With rVV10, we obtain for Sn2S3Te in P1 an electronic DOS in a window of about ±0.4 eV centered on the Fermi energy of 0.237 states/eV per atom.